Crystal & Space group & Case & Method & Remark & Result \\
\hline
gas-phase ion-pair formation e⁻ + Ru(dmbd)(CO)3 → Ru(dmbd)(CO)2⁻ + CO⁺ + e⁻ & - & dmbd: 2,3-dimethylbutadiene & r2SCAN-D4//ωB97X-D3(BJ) & not checked against measurements & thermochemical threshold E$_{th}$(0 K) 14.38 eV \\
gaseous TiOI2 & - & name: diiodooxotitanium & B2GP-PLYP-D3(BJ)//ωB97X-D3(BJ) & not checked against measurements; probably a little low, as the bonds to iodine come out too short & vertical electron affinity 2.21 eV; anion vertical electron detachment energy (VEDE) 2.61 eV \\
Sc(N(CH3)2)2 adsorbed on Al/Sc-terminated Al3Sc(111) & - & - & rev-vdW-DF2 & this method missed its lab check & formation energy relative to Sc(s), CH$_{4}$(g), NH$_{3}$(g) and H$_{2}$(g) 1.09 eV \\
amorphous Si$_{3}$N$_{4}$ with 4.3×10¹⁴ cm⁻² NH$_{2}$ and 4.3×10¹⁴ cm⁻² NH & - & reaction [C5H7O2]* + Mo(NtBu)2(NMe2)2 → NMe2* + [C5H7O2]Mo(NtBu)2(NMe2) (Mo(NtBu)2(NMe2)2 = bis(tert-butylimido)bis(dimethylamido)molybdenum) at a full inhibitor layer of acetylacetone (enol) (bound by Hacac + NH2* → C5H7O2* + NH3; 3.4 per nm²), 1.16 nm² cell, gas at 10 Pa & transition-state theory on rev-vdW-DF2//r2SCAN+rVV10 & not checked against measurements; from a constrained structure, not a true saddle; its edge-sharing tetrahedra may be unusually reactive; one patch of a glass that a learned potential made; the slab has a lower form; with estimated vibrations & log10 of the reaction probability at 250 °C -57.4 \\
tantalum mononitride (TaN) & P$\bar{6}$m2, hexagonal & isolated 1.78 nm thick (10$\bar{1}$0) slab, 14 atomic layers, unlike faces with the top one Ta-terminated, 300 K, current along [0001], by projection on atomic spheres & r²SCAN & - & relative contribution of atomic layer 13 from the top (tantalum) to the ballistic conductance 9.7 %; relative contribution of atomic layer 14 from the top (nitrogen) to the ballistic conductance 6.0 % \\
gaseous tBuCOOH⁺ & - & doublet, cation of: pivalic acid & ωB97X-D3(BJ) & - & shortest C–H bond distance 1.098 Å; max. C-H bond distance 1.105 Å; shortest C–C bond 1.519 Å; length of the longest carbon–carbon bond 1.661 Å; shortest C–O bond distance 1.198 Å; max. C-O bond distance 1.295 Å \\
clean CoSi$_{2}$(111) with the surface stacking sequence Si/Co/Si & - & Si atom (in C8H21N2Si; bonded to H and 2 N, and to Co of the surface) of reacted SiH2(NHtBu)2 (split into C8H21N2Si (on Co and Si) and H (on Co and Si)), coverage 0.91 per nm² & PBEsol ΔSCF on r2SCAN+rVV10 geometries & not checked against measurements; other products may be lower & core-level Si 2p3/2 binding-energy shift (relative to Si bonded to 2 H and 2 N in gaseous SiH2(NHtBu)2, after adding the adsorbate-free surface's work function) -0.67 eV \\
Ir(Me-amd)(CO)2 adsorbed on Si-terminated IrSi(011) (axes b < a < c) & - & Me-amd: N,N'-dimethylacetamidinate & r2SCAN+rVV10//rev-vdW-DF2 & the same calculation in rev-vdW-DF2 missed its lab check & E$_{ad}$ (negative = bound) -4.15 eV; formation energy w.r.t. Ir(s) + CH$_{4}$(g) + NH$_{3}$(g) + H$_{2}$O(g) + H$_{2}$(g) 6.19 eV \\